Calculated properties

Formula & Space group & System & Theory & Remark & Result \\
\hline
Zn$_2$SbBr & R$\bar{3}$m, no. 166 & - & r2SCAN & - & electronic DOS in a window of about ±0.2 eV centered on the Fermi energy 0.238 states/eV per atom; Fermi-surface average of v$_F$ 8.176 10⁵ m/s \\
tetragonal TlInTe$_2$ & - & - & GLLB-SC & - & CBM effective mass 0.19 m0 \\
ScGaN$_2$ & Fd$\bar{3}$m, no. 227 & - & revPBE & doubtful: it includes the strain energy of another functional's geometry & ΔE$_f$ -0.95 eV per atom \\
Hf$_2$Mo$_2$C$_3$ & R3m, no. 160 & +1% equibiaxial strain in (11$\bar{2}$0) & PBE & - & computed bandgap 0.00 eV \\